DFT results

* SiMe3(NMe2) adsorbed on amorphous Ta2O5 with 4.7 OH per nm², coverage 0.79 per nm², reacted: SiC5H16N (with H from the surface, unbound): RPBE-D3//r2SCAN+rVV10 (remark: not checked against measurements; one small patch, and a learned potential made the glass; the surface is metastable, as it has a lower form; other products may be lower) energy of reactive adsorption from the gas phase, negative for exothermic adsorption -1.51 eV
* bare Al(111), ordered monolayer of the phosphonic acid C8H19O3P (R-PO(OH)2 → RPO3H* + ½ H2, R = octyl), 4.84 molecules per nm², 1 per cell: rev-vdW-DF2 (remark: not checked against measurements; a thicker slab binds a little more weakly) reaction energy per molecule relative to the uncoated surface and gas-phase molecules (negative = favorable) -3.02 eV, grafting energy per unit area from the vapour onto the ungrafted surface (negative = favourable) -14.6 eV/nm²
* amorphous Ga-Zn mixed oxide with a molar Ga-to-Zn ratio of 1:5, O atom (neighbours Zn at 1.92 Å (which has 3 O), Zn at 1.92 Å (5 O), Zn at 1.95 Å (4 O), Zn at 1.96 Å (3 O); 2.53 Å from the defect) at an O vacancy holding one H (charge -1; as H on metal; the missing O was bonded to 4 Zn; nearest metals Zn at 1.6 Å, Zn at 1.7 Å, Zn at 1.7 Å, Zn at 2.2 Å and Zn at 3.5 Å): r2SCAN ΔSCF (remark: not checked against measurements; a learned potential made the glass; metals trap two of the electrons, and in HSE06 such forms are almost never as stable as charge +1; without the cell's charged background, about 0.2 eV higher per unit of positive charge) E_B(O 1s) − ⟨E_B(O 1s, defect-free film)⟩ -0.38 eV
* Hf0.25Zr0.75O2 (polar orthorhombic Pca2₁) doped with Mg on 3.12% of the cation sublattice and charge-balanced by vacancies on 1.56% of O sites, stress-free, one quasi-random Zr24Hf7MgO63 cell, uniform polarization reversal through the tetragonal structure: LDA (remark: the same calculation in r2SCAN+rVV10 missed its lab check; real films switch at far lower fields) E_c,int from the path's maximum slope, forward direction 9.6 MV/cm, ideal coercive field from the steepest point of the switching energy profile, backward 7.8 MV/cm
* Me-amd* + H2O2* → HMe-amd* + OOH* on the Co(0001) surface, HMe-amd: N,N'-dimethylacetamidine, Me-amd: N,N'-dimethylacetamidinate: rev-vdW-DF2 (remark: this method missed its lab check; a reactant or product has no intact minimum) barrier height from the separately adsorbed reactants 0.08 eV
* cubic scandium(III) oxide, complex of a nitrogen substitutional on oxygen and a vacancy on the scandium sublattice (N_O–V_Sc), charge +4, C1 symmetry, local vibrational mode: the 3rd highest of 5 found about its light atoms, mostly of atoms other than the defect's N: HSE06 at r2SCAN's lattice (remark: its lab check passed, but had no case like this) harmonic wavenumber 1136 cm^-1
* Ru(C2H5)Cl(CO)3(a) → RuCl(CO)3(a) + C2H5(a), RuAl(110), Al/Ru termination: rev-vdW-DF2 (remark: this method missed its lab check; a ligand is bound by another atom than usual) E_a from the adsorbed reactant 1.61 eV
* an N vacancy near the interface of pseudomorphic Al0.5Ga0.5N on GaN(0001), 0.9 Å into the GaN from interface 2, the N face, (000-1), of GaN against Al0.5Ga0.5N, at a site bonded to 1 Al + 3 Ga: HSE06 (remark: one site in one model; a metastable level; this method missed its lab check) E_t − E_v (+3/+2), GaN 0.64 eV, depth of the (+3/+2) level below the GaN conduction band minimum 2.57 eV, E_t − E_v (+3/+2), Al0.5Ga0.5N 0.97 eV, depth of the (+3/+2) level below the Al0.5Ga0.5N conduction band minimum 3.18 eV, E_t − E_v (+2/+1), GaN 0.44 eV, depth of the (+2/+1) level below the GaN conduction band minimum 2.77 eV
* germanium, complex of substitutional gallium and a hydrogen interstitial (Ga_Ge–H_i), at the measured lattice, charge 0, Cs but nearly C3v symmetry, local vibrational mode: the 3rd highest of 3: r2SCAN (remark: less sure, as it changed much with one k-point) proportion of the vibrational mode's kinetic energy localised on the hydrogen of the defect 0.33, fraction of the mode's kinetic energy on a Ga atom 1.70 Å from the defect's H atom 0.18, mode kinetic energy fraction on the larger contributor of 2 nearby Ge atoms 0.11, fractional contribution of a nearby germanium atom to the kinetic energy of the mode (lesser of 2 such contributions) 0.10, fraction of the mode's kinetic energy on a Ge atom 1.57 Å from the defect's H atom 0.03, displacement angle θ relative to ⟨110⟩ (defect H) 16 degrees
* CHC(O)CCO* → CHC(C)O* + CO* on Ir(100): rev-vdW-DF2 C–C distance at the transition state (breaking bond) 1.88 angstrom, magnitude of the imaginary frequency at the transition state in the rigid-slab approximation 527 cm^-1, net Bader charge of the adsorbate at the transition state -0.71 e, zero-point energy contribution to the forward activation barrier -0.05 eV
* gas-phase ligand exchange SnCl2 + SiH3N(CH3)2 → Sn(N(CH3)2)Cl + SiH3Cl: PW6B95-D3(BJ)//ωB97X-D3(BJ) (remark: not checked against measurements) enthalpy change of the reaction at 298 K 33.3 kJ mol⁻¹
* MgCp2 adsorbed on bare hexagonal La2O3(0001), coverage 0.83 per nm², intact: r2SCAN+rVV10 (remark: partly dissociated, with a bond stretched by over 18%) substrate deformation energy E_def,sub 0.99 eV, adsorbate strain energy (distortion/interaction analysis) 2.84 eV, interaction energy (E_int) of the distorted fragments, adsorbate and surface -5.08 eV, E_ads,nl (nonlocal dispersion part of the adsorption energy) -0.63 eV